Calculations on tetragonal ordered Sn₀.₅Ge₀.₅S₀.₂₅Se₀.₇₅ (I4/mmm, #139) with MACE-MPA-0 (machine-learned potential) yield a lowest optical phonon at the zone centre (negative if imaginary) of -112.5 cm⁻¹.
Calculations on tetragonal Tl₂TeO₄ (I4/mmm, #139) with DFT-PBEsol yield a volume of 16 Å³ per atom.
Calculations on O1-NiO₂ (uniaxial [11̄00] strain of +1.6%, laterally clamped) with PET-OMAD-S+D3(BJ) (machine-learned potential) yield an energy relative to the unstrained cell of 2.513 meV/atom and a uniaxial stress, positive in tension of 5.128 GPa.
With DFT-r2SCAN, we obtain for tetragonal YLaNa₂S₄ (I4̄m2, #119) a formation energy of -2.1 eV per atom.